{"formula": "monoclinic Hf3NbTi2C6", "sg": "C2/m, no. 12", "xc": "GGA-PBE", "DOS near E_F (about ±0.4 eV) [states/eV per atom]": 0.203}